Computed values

amorphous indium gallium zinc oxide with an atomic ratio of In:Ga:Zn = 2:3:1, Ga atom (with a share of the trapped electrons; neighbours O at 1.87, 1.88 and 1.95 Å; nearest metal In at 2.68 Å; 1.64 Å from the defect) at an O vacancy (charge 0; the missing O was bonded to 1 In and 2 Ga; nearest metals Ga at 1.6 Å, In at 1.7 Å, Ga at 2.2 Å, Zn at 2.9 Å and In at 3.1 Å) by HSE06 ΔSCF on r²SCAN geometries (remark: not checked against measurements; a learned potential made the glass) → ΔBE(Ga 2p) relative to the Ga mean in the defect-free film -0.42 eV
α-cristobalite SiO2(101) with a single-silanol surface concentration of 4.9 × 10¹⁴ cm⁻², reaction O-SiH2I* + N2O → O-SiHI(OH)* + N2 (oxidant's insertion; following O-H* + SiH2I2 → O-SiH2I* + HI; the grafted Si is bonded to one O of the surface), cell area 1.63 nm² by transition-state theory on HSE06-D3(BJ)//r²SCAN+rVV10 with a CCSD(T) cluster correction (remark: not checked against measurements) → log10 of the number of barrier crossings per second per free site from the gas at 1 Torr and 100 °C -19.9, log10 of the number of barrier crossings per second per free site from the gas at 1 Torr and 200 °C -15.0, log10 of the number of barrier crossings per second per free site from the gas at 1 Torr and 300 °C -11.8, log10 of the number of barrier crossings per second per free site from the gas at 1 Torr and 400 °C -9.5, log10(k/s⁻¹) from the adsorbed state at 100 °C -14.1, log10(k/s⁻¹) from the adsorbed state at 200 °C -8.5
hydroxylated monoclinic ZrO2(-111), with 4.5 bridging OH per nm², reaction O-H* + SiH2Cl2 → O-SiH2Cl* + HCl (first ligand exchange), 1.33 nm² cell by r²SCAN+rVV10 → zero-point vibrational energy (ZPVE) correction to the adsorption energy of the reactant before it reacts 0.07 eV, zero-point vibrational contribution to the energy of reaction, from isolated reactants to isolated products -0.10 eV
hexagonal GaN, Mn_Ga–Si_Ga complex, charge +1, spin 2, about Cs symmetry, nucleus: N with 1 Mn at 1.94 Å and 3 Ga at 1.95 to 1.98 Å, 1.94 Å from the atom with the most spin by DFT-HSE06 → ¹⁴N principal hyperfine coupling constant (smallest in magnitude) -0.87 MHz, intermediate-magnitude principal value of the ¹⁴N hyperfine tensor -1.01 MHz, largest-magnitude principal value of the ¹⁴N hyperfine tensor -5.10 MHz, core polarisation term of the ¹⁴N isotropic HFCC 0.98 MHz
amorphous indium gallium zinc oxide with an atomic ratio of In:Ga:Zn = 1:1:2, Ga atom (bonded to 4 O; 3.82 Å from the defect) at an O vacancy holding one H (charge +1; as H on metal; the missing O was bonded to 1 In, 1 Ga and 2 Zn; nearest metals Ga at 1.8 Å, Zn at 2.2 Å, In at 2.5 Å, Zn at 2.9 Å and Ga at 3.2 Å) by HSE06 on r²SCAN geometries (remark: such values missed their lab check; a learned potential made the glass) → C_Q(⁷¹Ga) -11.8 MHz
Sn diffusion along the Σ7 (21-30)[0001] symmetric tilt grain boundary in hcp Ru by DFT-PBEsol (remark: the same calculation in r2SCAN missed its lab check) → Ea along [0001], with any defect formation energy included 3.58 eV, Ea along [4-510], with any defect formation energy included 4.67 eV, minimum activation energy over directions, referenced to bulk diffusion -1.48 eV, activation energy in the easiest direction minus the bulk value, plus the segregation energy -3.13 eV
wurtzite AlN, Sc_Al–v_N complex, charge 0, spin 1/2, about Cs symmetry, nucleus: Al with 3 N at 1.89 to 1.92 Å, 2.99 Å from the atom with the most spin, mean of 2 alike by DFT-HSE06 (remark: the isotropic part lacks core polarization) → ²⁷Al Fermi contact coupling A_iso 195 MHz, ²⁷Al anisotropic hyperfine constant b (A∥ = a + 2b) 15.0 MHz
β-Si3N4 (space group P63/m), Hf on Si's site next to P on Si's site, in its lowest form at each charge by DFT-HSE06 (remark: not checked against measurements) → change in defect formation energy at -1.5% volumetric strain under hydrostatic deformation, charge state -1, Fermi level at the VBM 302 meV, change in defect formation energy at +1.5% volumetric strain under hydrostatic deformation, charge state -1, Fermi level at the VBM -307 meV, formation enthalpy change of the defect in charge state -1 with -2% equibiaxial strain in the (001) plane, Fermi energy at the valence-band edge 652 meV, formation enthalpy change of the defect in charge state -1 with +2% equibiaxial strain in the (001) plane, Fermi energy at the valence-band edge -792 meV, strain-induced shift in formation energy for the lowest-energy defect orientation, uniaxial stress along [100], -1% strain, q = -1, EF = E_VBM -30 meV, strain-induced shift in formation energy for the lowest-energy defect orientation, uniaxial stress along [100], +1% strain, q = -1, EF = E_VBM -359 meV
amorphous In-Ga oxide (In:Ga = 3:1), O atom (bonded to 2 In and 2 Ga; 3.80 Å from the defect) at interstitial H (charge +1; as a hydroxyl; nearest metals In at 2.5 Å, In at 2.7 Å, In at 2.9 Å, In at 3.2 Å and In at 3.3 Å) by HSE06 on r²SCAN geometries (remark: such values missed their lab check; a learned potential made the glass) → ¹⁷O QCC (C_Q) 3.41 MHz
bare Ta(110) surface, Mo atom (bonded to 6 C, and to 2 Ta of the surface) of intact adsorbed Mo(CO)6, adsorbate coverage of 0.81 per nm² by r²SCAN+rVV10 → smallest bonded Mo–C distance 2.00 Å, Mo-C bond length (max) 2.33 Å, Mo(adsorbate)-Ta(surface) bond distance 2.76 Å, z − z(top heavy atom of the adsorbate-free surface) 2.2 Å
amorphous indium gallium zinc oxide with an atomic ratio of In:Ga:Zn = 3:1:1, O atom (neighbours Ga at 1.84 Å (which has 3 O), In at 2.10 Å (6 O), In at 2.17 Å (5 O); 3.07 Å from the defect) at an O vacancy with one H 2.9 Å away (charge 0; as H on metal; the missing O was bonded to 2 In, 1 Ga and 1 Zn; the metals nearest to the vacant site are Ga at 1.6 Å, In at 2.2 Å, In at 2.3 Å, Zn at 2.4 Å and Ga at 3.2 Å) by HSE06 on r²SCAN geometries (remark: a learned potential made the glass; the structure isn't a minimum in HSE06; it may ionize in a larger cell; this form is never the stable one in HSE06) → Ns↑ − Ns↓ in the atom's PAW sphere 0.005 electrons, atomic p spin population (PAW sphere) 0.047 electrons
Pt migration along the Σ5 (310)[001] symmetric tilt grain boundary in fcc Rh by RPBE (remark: the same calculation in r2SCAN missed its lab check; may depend on the cell's width) → energy barrier for Pt interstitial or interstitialcy migration along [001] 0.45 eV
amorphous In-Zn oxide (In:Zn = 2:1), nearest metal to an H on metal at an O vacancy holding two H (charge 0) by HSE06 on r²SCAN geometries (remark: such values missed their lab check; a learned potential made the glass; some sites include a lasting rearrangement of the glass) → arithmetic mean of the unsigned ⁶⁷Zn quadrupole couplings C_Q (eQV_zz/h) at 4 such zinc sites 25.1 MHz, lowest absolute value of C_Q(⁶⁷Zn) across 4 Zn-occupied sites 16.6 MHz, maximum magnitude of the ⁶⁷Zn quadrupolar coupling constant C_Q over 4 sites where that atom is Zn 33.0 MHz, ⁶⁷Zn NQCC (C_Q) magnitude scatter (1σ, N = 4 Zn sites) 7.5 MHz
3C-SiC(001)-2×1, otherwise covered with H, reaction CH3* → CH2* + H* (decomposition of an adsorbed fragment; the group's H moves to a surface Si atom that is bonded to its site) at the two atoms of one dimer (Si-CH3 and bare Si), 1.52 nm² supercell by transition-state theory on r²SCAN+rVV10 (remark: this method missed its lab check on barriers) → lg(k/s⁻¹) at 1100 °C 5.6, lg(k/s⁻¹) at 1350 °C 6.9, lg(k/s⁻¹) at 1600 °C 7.8
2×1-reconstructed Ge(100) slab with both atoms of every dimer singly H-terminated, C atom (in C4H10AlO; bonded to H, O and 2 C) of the adsorbed product of the step Ge-H* + AlMe2(OiPr) → Ge-AlMe(OiPr)* + CH4, adsorbate coverage of 0.78 per nm² by HSE06 ΔSCF on r²SCAN+rVV10 geometries (remark: not checked against measurements; the product may have lower forms) → C 1s binding energy shift relative to C bonded to H, O and 2 C in gas-phase AlMe2(OiPr) -1.06 eV
enol of 2,4-pentanedione on the clean copper (110) surface, molecular adsorption, coverage 0.93 nm⁻² by r²SCAN+rVV10 → energy cost of deforming the surface to its adsorbed geometry 0.13 eV, distortion energy of the adsorbate, E_dist,ads 0.48 eV, interaction energy of the strained adsorbate and surface in the distortion/interaction analysis -1.85 eV, nonlocal dispersion component of E_ads -0.60 eV
α-Al2O3, C_O–Ga_Al complex, charge +1, spin 1/2, about C1 symmetry, nucleus: Ga with 5 O at 1.89 to 2.11 Å and 1 C at 2.01 Å, part of the defect, 2.01 Å from the atom with the most spin by PBEsol on HSE06 geometries (remark: this charge is never the stable one) → ⁶⁹Ga quadrupole coupling constant -26.9 MHz, spin density integrated over the atom's Voronoi cell 0.030 electrons
Co interstitial in a-Al3O3N, charge state q = -1, lowest-energy site per supercell, averaged over supercells by DFT-r2SCAN (remark: a learned potential made the glass) → Bader charge of Co -0.48 e, total magnetic moment 2 μ_B
Si-O bond breaking by F⁻(aq) in SiO2 modeled as a Si(OSiH3)(OH)2-OSiH3 cluster, 4 additional explicit water molecules, 1 M etchant, associative mechanism by ωB97M-V/SMD//B3LYP-D4 (remark: this method missed its lab check) → Gibbs energy change ΔG for forming the prereaction complex from the separated reactants at 25 °C 11.8 kJ mol⁻¹, activation free energy from the separated reactants to the first transition state (Si–F bond formation) at 25 °C 34.9 kJ mol⁻¹, relative Gibbs energy of the intermediate adduct (25 °C, separated reactants taken as zero) 20.7 kJ mol⁻¹, Gibbs free energy of TS2 (Si–O bond cleavage) relative to the separated reactants at 25 °C 59.4 kJ mol⁻¹, G_rel of the product complex (25 °C, reference: infinitely separated reactants) 27.7 kJ mol⁻¹
gas-phase dissociative electron attachment e⁻ + Pt(CO)3(NMe3) → Pt(CO)2(NMe3)⁻ (as loosely held pieces) + CO by r²SCAN-D4//ωB97X-D3(BJ) (remark: not checked against measurements) → minimum energy thermochemically required for the reaction at 0 K 0.28 eV
zincblende AlAs (space group F-43m, #216), C_As–v_As complex, charge 0, Cs symmetry, local vibrational mode: the 2nd highest of 11 found about its light atoms by HSE06 at r²SCAN's lattice (remark: the defect has a further local mode, which wasn't calculated) → harmonic vibrational frequency (64-site supercell, single k-point) 612 1/cm
amorphous HfO2 with a surface OH density of 6.7 nm⁻², C atom (bonded to 3 H and Si; one of 2 alike) of intact adsorbed SiMe2Cl2, adsorbate coverage of 0.84 per nm² by HSE06 ΔSCF on r²SCAN+rVV10 geometries (remark: its lab check passed, but had no case like this; one small patch, and a learned potential made the glass; at best metastable, as a reacted form is lower; a bond of the surface opens) → C 1s BE (vs. E_vac of the adsorbate-free surface, one-point calibration to experiment) 289.01 eV
Zn at the grain boundary of a Σ3 (112)[1-10] symmetric tilt bicrystal of fcc Ir, solute coverage of 1.38 nm⁻² by DFT-PBEsol (remark: the same calculation in r2SCAN missed its lab check) → E_seg at the most stable site (reference: most stable site in bulk Ir, negative = bound) -0.15 eV
amorphous gallium-zinc oxide (1:5 Ga:Zn), Zn atom (bonded to 4 O; 3.78 Å from the defect) (the lower in coupling of 2 such) at an O vacancy (charge +2; the missing O was bonded to 1 Ga and 2 Zn; nearest metals Zn at 2.0 Å, Zn at 2.7 Å, Ga at 2.7 Å, Zn at 2.8 Å and Zn at 3.0 Å) by DFT-r2SCAN (remark: such values missed their lab check; a learned potential made the glass; includes a lasting rearrangement of the glass) → nuclear quadrupole coupling constant C_Q of ⁶⁷Zn -34.8 MHz, EFG tensor asymmetry 0.78